First-principles data

ωB97X-D3(BJ) gives gaseous Ga(SiCl3)Cl2 (name: dichloro(trichlorosilyl)gallium) a Ga-Si internuclear distance of 2.371 Å, a distance between the central Ga atom and a coordinating Cl atom of 2.125 Å, a chlorine–gallium–chlorine angle of 116 deg, a smallest Cl–Ga–Si bond angle of 121 deg and a widest Cl–Ga–Si angle of 123 deg.